Computed values

Q: What does r2SCAN+rVV10 give for the (001) surface of NOF3 [P21/c]?
A: The ionization energy is 10.08 eV.